First-principles data

Experimentally, InTe (tetragonal, I4/mcm) has an electron mass of 0.09 m_e. Within r2SCAN+rVV10, InTe (P63/mmc) is found to have a m$_{e}$* of 0.27 m₀.
Al$_{2}$B$_{2}$N$_{3}$As (Cm) was studied in PBEsol, where its ρ equals 3.409 g/cm^3, its mean nearest-neighbour (NN) spacing equals 1.629 Å, its cell length a equals 14.23 Å, its unit cell dimension b equals 2.695 Å, its lattice parameter c equals 5.061 Å and its interaxial angle β in the conventional cell equals 104.8 °.